DFT results

[PBEsol] antifluorite PtK2Cl6(111) (space group Fm-3m, #225), film thickness 17.3 Å: electron affinity = 4.9 eV